According to LAK on r2SCAN geometries, an H atom (neighbours Ga at 1.62 Å (which has 4 O), Ga at 1.93 Å (5 O); nearest O at 2.44 and 2.59 Å) at an O vacancy holding one H (charge 0; as H on metal; the missing O was bonded to 3 Ga; nearest metals Ga at 1.6 Å, Ga at 2.2 Å, Ga at 2.6 Å, Ga at 2.8 Å and Ga at 3.1 Å) in amorphous indium gallium oxide with an atomic In:Ga ratio of 1:2 (remark: not checked against measurements; a learned potential made the glass; this form is never the stable one in HSE06) has a ¹H isotropic hyperfine coupling constant of 24.1 MHz, a ¹H hyperfine coupling tensor principal component (smallest in magnitude) of 23.1 MHz, an A_mid(¹H) (hyperfine principal value of intermediate magnitude) of 23.4 MHz and a principal ¹H hyperfine coupling constant of greatest magnitude of 25.9 MHz.
At the HSE06 on r2SCAN geometries level, an H atom (neighbours Zn at 1.71 Å (which has 3 O), Zn at 1.73 Å (4 O); nearest O at 2.61 and 2.62 Å) at an O vacancy with one H 2.1 Å away (charge 0; as H on metal; the missing O was bonded to 4 Zn; the metals nearest to the vacant site are Zn at 1.9 Å, Zn at 2.0 Å, Zn at 2.1 Å, Zn at 2.4 Å and Zn at 2.7 Å) in amorphous In-Zn oxide (In:Zn = 1:5) (remark: not checked against measurements; a learned potential made the glass; it may ionize in a larger cell; this form is never the stable one in HSE06) shows a ¹H isotropic hyperfine coupling constant of 42.8 MHz, a ¹H hyperfine coupling tensor principal component (smallest in magnitude) of 41.0 MHz, an A_mid(¹H) (hyperfine principal value of intermediate magnitude) of 41.1 MHz and a principal ¹H hyperfine coupling constant of greatest magnitude of 46.4 MHz.
At the DFT (r2SCAN) level, an H atom (neighbours Ga at 1.60 Å (which has 3 O); nearest O at 2.67 and 2.68 Å) at an O vacancy holding one H (charge 0; as H on metal; the missing O was bonded to 1 In and 2 Ga; nearest metals Ga at 2.0 Å, Ga at 2.3 Å, In at 2.4 Å, In at 2.7 Å and In at 3.5 Å) in amorphous In-Ga oxide (In:Ga = 1:1) (remark: not checked against measurements; a learned potential made the glass; this form is never the stable one in HSE06) shows a ¹H isotropic hyperfine coupling constant of 54.6 MHz, a ¹H hyperfine coupling tensor principal component (smallest in magnitude) of 50.0 MHz, an A_mid(¹H) (hyperfine principal value of intermediate magnitude) of 51.4 MHz and a principal ¹H hyperfine coupling constant of greatest magnitude of 62.3 MHz.
At the HSE06 on r2SCAN geometries level, an H atom (neighbours Zn at 1.64 Å (which has 2 O), Zn at 1.82 Å (3 O); nearest O at 2.62 and 2.69 Å) at an O vacancy holding one H (charge 0; as H on metal; the missing O was bonded to 4 Zn; nearest metals Zn at 1.5 Å, Zn at 1.6 Å, Zn at 1.8 Å, Zn at 2.4 Å and Zn at 3.5 Å) in amorphous gallium zinc oxide with an atomic Ga:Zn ratio of 1:2 (remark: not checked against measurements; a learned potential made the glass; this form is never the stable one in HSE06) shows a ¹H isotropic hyperfine coupling constant of 277 MHz, a ¹H hyperfine coupling tensor principal component (smallest in magnitude) of 275 MHz, an A_mid(¹H) (hyperfine principal value of intermediate magnitude) of 277 MHz and a principal ¹H hyperfine coupling constant of greatest magnitude of 280 MHz.
According to LAK on r2SCAN geometries, an H atom (neighbours Zn at 1.57 Å (which has 3 O), In at 1.95 Å (4 O); nearest O at 2.34 and 2.54 Å) at an O vacancy with one H 3.6 Å away (charge 0; as H on metal; the missing O was bonded to 2 In and 2 Zn; the metals nearest to the vacant site are In at 1.9 Å, In at 2.2 Å, Zn at 2.3 Å, Zn at 2.5 Å and In at 3.5 Å) in amorphous In-Ga-Zn oxide (In:Ga:Zn = 1:1:4) (remark: not checked against measurements; a learned potential made the glass; it may ionize in a larger cell; this form is never the stable one in HSE06) has a ¹H isotropic hyperfine coupling constant of 4.6 MHz, a ¹H hyperfine coupling tensor principal component (smallest in magnitude) of 3.2 MHz, an A_mid(¹H) (hyperfine principal value of intermediate magnitude) of 3.9 MHz and a principal ¹H hyperfine coupling constant of greatest magnitude of 6.8 MHz.
At the LAK on r2SCAN geometries level, an H atom (neighbours Ga at 1.59 Å (which has 3 O), Zn at 1.72 Å (4 O); nearest O at 2.29 and 2.48 Å) at an O vacancy with one H 4.0 Å away (charge 0; as H on metal; the missing O was bonded to 1 Ga and 3 Zn; the metals nearest to the vacant site are Zn at 1.6 Å, Zn at 1.7 Å, Zn at 1.8 Å, Zn at 3.5 Å and Zn at 3.5 Å) in In-Ga-Zn oxide (amorphous, 1:3:6 metal atomic ratio) (remark: not checked against measurements; a learned potential made the glass; this form is never the stable one in HSE06) shows a ¹H isotropic hyperfine coupling constant of 13.9 MHz, a ¹H hyperfine coupling tensor principal component (smallest in magnitude) of 12.4 MHz, an A_mid(¹H) (hyperfine principal value of intermediate magnitude) of 12.7 MHz and a principal ¹H hyperfine coupling constant of greatest magnitude of 16.5 MHz.
At the HSE06 on r2SCAN geometries level, an H atom (neighbours Zn at 1.75 Å (which has 4 O), Ga at 1.80 Å (4 O), In at 2.40 Å (4 O); nearest O at 2.52 and 2.55 Å) at an O vacancy with one H 3.5 Å away (charge 0; as H on metal; the missing O was bonded to 2 In, 1 Ga and 1 Zn; the metals nearest to the vacant site are Zn at 1.9 Å, In at 1.9 Å, Zn at 2.7 Å, In at 2.7 Å and In at 3.5 Å) in In-Ga-Zn oxide (amorphous, 4:1:1 metal atomic ratio) (remark: not checked against measurements; a learned potential made the glass; it may ionize in a larger cell; this form is never the stable one in HSE06) shows a ¹H isotropic hyperfine coupling constant of 33 MHz, a ¹H hyperfine coupling tensor principal component (smallest in magnitude) of 31.2 MHz, an A_mid(¹H) (hyperfine principal value of intermediate magnitude) of 31.5 MHz and a principal ¹H hyperfine coupling constant of greatest magnitude of 36.4 MHz.
According to DFT (r2SCAN), an H atom (neighbours Ga at 1.55 Å (which has 3 O), Zn at 1.98 Å (4 O); nearest O at 2.41 and 2.62 Å) at an O vacancy with one H 2.1 Å away (charge 0; as H on metal; the missing O was bonded to 2 In, 1 Ga and 1 Zn; the metals nearest to the vacant site are In at 1.7 Å, In at 1.8 Å, Ga at 2.5 Å, Zn at 2.6 Å and Zn at 3.2 Å) in In-Ga-Zn oxide (amorphous, 2:1:3 metal atomic ratio) (remark: not checked against measurements; a learned potential made the glass; this form is never the stable one in HSE06) has a ¹H isotropic hyperfine coupling constant of 37.1 MHz, a ¹H hyperfine coupling tensor principal component (smallest in magnitude) of 34.8 MHz, an A_mid(¹H) (hyperfine principal value of intermediate magnitude) of 35.5 MHz and a principal ¹H hyperfine coupling constant of greatest magnitude of 40.9 MHz.
At the HSE06 on r2SCAN geometries level, an H atom (neighbours Ga at 1.73 Å (which has 4 O), In at 2.05 Å (4 O); nearest O at 2.45 and 2.50 Å) at an O vacancy holding one H (charge 0; as H on metal; the missing O was bonded to 1 In, 1 Ga and 1 Zn; nearest metals Ga at 1.9 Å, Zn at 1.9 Å, In at 2.5 Å, Ga at 2.6 Å and In at 2.9 Å) in amorphous InGaZnO4 (remark: not checked against measurements; a learned potential made the glass; it may ionize in a larger cell; this form is never the stable one in HSE06) shows a ¹H isotropic hyperfine coupling constant of 39 MHz, a ¹H hyperfine coupling tensor principal component (smallest in magnitude) of 34.7 MHz, an A_mid(¹H) (hyperfine principal value of intermediate magnitude) of 36.3 MHz and a principal ¹H hyperfine coupling constant of greatest magnitude of 45.9 MHz.
According to HSE06 on r2SCAN geometries, an H atom (neighbours Ga at 1.61 Å (which has 3 O), Ga at 2.03 Å (4 O); nearest O at 2.61 and 2.63 Å) at an O vacancy holding one H (charge 0; as H on metal; the missing O was bonded to 3 Ga; nearest metals Ga at 2.0 Å, Ga at 2.0 Å, Ga at 2.1 Å, Ga at 3.2 Å and Ga at 3.4 Å) in amorphous gallium zinc oxide with an atomic Ga:Zn ratio of 5:1 (remark: not checked against measurements; a learned potential made the glass; it may ionize in a larger cell; this form is never the stable one in HSE06) has a ¹H isotropic hyperfine coupling constant of 17.5 MHz, a ¹H hyperfine coupling tensor principal component (smallest in magnitude) of 9.2 MHz, an A_mid(¹H) (hyperfine principal value of intermediate magnitude) of 10.0 MHz and a principal ¹H hyperfine coupling constant of greatest magnitude of 33.4 MHz.
At the HSE06 on r2SCAN geometries level, an H atom (neighbours Ga at 1.64 Å (which has 4 O), Zn at 1.68 Å (3 O); nearest O at 2.43 and 2.59 Å) at an O vacancy holding one H (charge 0; as H on metal; the missing O was bonded to 1 In, 1 Ga and 2 Zn; nearest metals Zn at 1.9 Å, Ga at 1.9 Å, Zn at 2.4 Å, In at 2.4 Å and Ga at 2.6 Å) in In-Ga-Zn oxide (amorphous, 3:2:1 metal atomic ratio) (remark: not checked against measurements; a learned potential made the glass; this form is never the stable one in HSE06) shows a ¹H isotropic hyperfine coupling constant of 15.1 MHz, a ¹H hyperfine coupling tensor principal component (smallest in magnitude) of 11.5 MHz, an A_mid(¹H) (hyperfine principal value of intermediate magnitude) of 12.6 MHz and a principal ¹H hyperfine coupling constant of greatest magnitude of 21.1 MHz.
At the DFT (r2SCAN) level, an H atom (neighbours Zn at 1.64 Å (which has 3 O), Ga at 1.66 Å (4 O), In at 2.23 Å (4 O); nearest O at 2.33 and 2.48 Å) at an O vacancy with one H 3.6 Å away (charge 0; as H on metal; the missing O was bonded to 1 In, 1 Ga and 1 Zn; the metals nearest to the vacant site are In at 1.9 Å, In at 2.0 Å, In at 2.1 Å, In at 3.3 Å and In at 3.8 Å) in In-Ga-Zn oxide (amorphous, 2:1:2 metal atomic ratio) (remark: not checked against measurements; a learned potential made the glass; this form is never the stable one in HSE06) shows a ¹H isotropic hyperfine coupling constant of 19.7 MHz, a ¹H hyperfine coupling tensor principal component (smallest in magnitude) of 17.9 MHz, an A_mid(¹H) (hyperfine principal value of intermediate magnitude) of 18.9 MHz and a principal ¹H hyperfine coupling constant of greatest magnitude of 22.3 MHz.
At the HSE06 on r2SCAN geometries level, an H that isn't a hydroxyl's at an O vacancy holding one H (charge 0; with one electron trapped on metals) in In-Ga-Zn oxide (amorphous, 1:3:2 metal atomic ratio) (remark: not checked against measurements; a learned potential made the glass; such forms are almost never the stable ones; some sites may ionize in a larger cell; some sites have a separate and much higher structure than the next lower charge's) shows a ¹H Fermi-contact hyperfine coupling, mean of the 7 sites with 1 bonded Ga and 1 bonded Zn of 68 MHz and a ¹H Fermi-contact hyperfine coupling, mean of the 3 sites with 1 bonded In and 1 bonded Ga of 97 MHz.